Q: What does AM05 give for Ge2 O5 Sr1 (C2/c)?
A: The theoretical largest gap near E_F is 2.596 eV and the theoretical energy gap between occupied and unoccupied states is 2.596 eV.

Q: What does r²SCAN+SOC give for a neutral iridium vacancy (V_Ir) in Ge1 Ir1 Y1 (Pnma) (24-atom cell, μ_i = μ_i(pure element)) (remark: doubtful: it includes the strain energy of another functional's geometry)?
A: The formation enthalpy is 2.04 eV.

Q: What does hybrid DFT (HSE06) give for the (100) surface of NiSnSb (Pmn21) (10.3 Å film) (remark: doubtful: it includes the strain energy of another functional's geometry)?
A: The surface energy per unit area is 0.98 J m-2.

Q: What does SG4 give for a neutral selenium vacancy (V_Se) (site 2 of 2) in ordered CdS0.5Se0.5 (P-1) (36-atom cell, μ_i = μ_i(pure element)) (remark: doubtful: it includes the strain energy of another functional's geometry)?
A: The formation enthalpy is 1.55 eV.

Task: estimate the hybrid DFT (HSE06) result for Ge2 Mg1 Na4 Se6 (C2).
Answer: atomic volume 24.4 Å³ per atom

Q: What does AK13 give for an arsenic atom occupying a selenium lattice site (As_Se) (site 2 of 3) in Se5 Sn4 Sr1 (C2/m) (1 in every 15 substituted) (remark: doubtful: the cells may differ in a second way, such as a distortion that only some of them made, so their differences needn't come from the stated change)?
A: The theoretical largest gap near E_F is 0.877 eV.

Q: What does r²SCAN+SOC give for Mo substituting for W in beta-WB (Cmcm) (1 in 14) (remark: doubtful: it includes the strain energy of another functional's geometry)?
A: The substitution energy E_sub is -0.40 eV.

Task: estimate the PET-OMat-S (machine-learned potential) result for the (10-10) surface of Ga3 Rh4 Sc1 (R-3m) (5.0 Å thick film).
Answer: surface energy per unit area 1.61 J m-2

Task: estimate the r²SCAN+D3(BJ) result for Ag2 Ca1 Se4 Si1 (I222).
Answer: atomic volume 23.7 Å³ per atom

Q: What does DFT-LDA give for a tantalum atom occupying an indium lattice site (Ta_In) in cubic indium(III) phosphide (F-43m) (1 in every 16 substituted) (remark: doubtful: it includes the strain energy of another functional's geometry)?
A: The substitution energy E_sub is 1.72 eV.

Q: What does DFT (r2SCAN) give for SrMg6Sn2 (P4/mmm)?
A: The average DOS within approximately ±0.4 eV of the Fermi level is 0.333 states/eV per atom.

Q: What does DFT (PBEsol) give for a neutral H interstitial in IrRh4Al5 (P4/mmm) (40-atom cell)?
A: The average DOS within approximately ±0.4 eV of the Fermi level is 0.351 states/eV per atom.

Task: estimate the DFT (PBEsol) result for the (11-20) surface of B1 P1 Ta2 (P6_3/mmc) (5.0 Å thick film).
Answer: electron work function 4.39 eV

Q: What does DFT (PBEsol) give for a neutral native arsenic interstitial (As_i) in Al1 As6 In5 (Pm) (supercell of 24 atoms)?
A: The theoretical energy gap between occupied and unoccupied states is 0.000 eV.

Q: What does r²SCAN+SOC give for the (11-20) surface of Cl6 Ir1 Mg1 Rb1 (P312) (6.3 Å thick film) (remark: doubtful: it includes the strain energy of another functional's geometry)?
A: The surface energy per unit area is 0.37 J m-2.

Q: What does r²SCAN+SOC give for Ir3 Mo1 Ti4 (I4/mmm)?
A: The average DOS within approximately ±0.4 eV of the Fermi level is 0.561 states/eV per atom.